Computed values

Formula & Symmetry & Method & Remark & Highest Γ-point phonon frequency [cm^-1] \\
\hline
B$_{8}$NbV & C2/m & CHGNet 0.3.0 (machine-learned potential) & without LO-TO splitting & 880 \\